Q: What does PET-OMat-S (machine-learned potential) give for the (10-10) surface of hexagonal FePt2 (P-62m) (6.4 Å film)?
A: The surface energy is 1.77 J/m2.

Q: What does MACE-MPA-0 (machine-learned potential) give for the (11-20) surface of rhombohedral Ir3Co (R-3m) (5.4 Å film)?
A: The surface energy is 2.72 J/m2.

Q: What does MS-PBEl give for a neutral Si vacancy (site 2 of 2) in NaPd3Si2 (Imm2) (36-atom cell)?
A: The electronic DOS in a window of about ±0.4 eV centered on the Fermi energy is 0.281 states/eV per atom.

Q: What does LDA give for a Ga-on-Sn substitution in trigonal InSnSb (P3m1) (25% Ga)?
A: The electronic DOS in a window of about ±0.4 eV centered on the Fermi energy is 0.407 states/eV per atom.

Task: estimate the PBEsol0 result for triclinic SnGe3RuP4 (P1).
Answer: computed band-gap energy 2.37 eV

Q: What does HSE06 give for La substituting for Hf in Co2HfSi2 (I4/mmm) (1 in 5)?
A: The electronic DOS in a window of about ±0.4 eV centered on the Fermi energy is 0.284 states/eV per atom.

Q: What does r²SCAN give for a vanadium-on-Cr substitution (next to 5 Cr and 7 Ga) in monoclinic Cr3Ga4 (C2/m) (1 in 18)?
A: The a is 9.995 Å, the b-axis lattice constant is 7.818 Å, the c is 7.757 Å, the average of the 12 shortest interatomic distances from the doping site is 2.647 Å and the change in average atomic volume is 0.412 %.

Q: What does r²SCAN give for rhombohedral CdZn6Se7 (R3m)?
A: The a is 4.044 Å and the c is 69.81 Å.